When trigonal Ba₄H₁₅KLi₂Ru₂ (P3̄m1, no. 164) is calculated with r2SCAN meta-GGA, the compression modulus is 37 GPa.
We ran r2SCAN meta-GGA on monoclinic BHO₂ (Cc, no. 9) and found that its formation energy from the elements is -1.9 eV/atom. As measured, BHO2 (phase not stated) has a formation enthalpy of -789 kJ/mol (298 K).